HSE06 gives CuKH₂O₂ [Pm] a calculated smallest direct gap of 2.471 eV.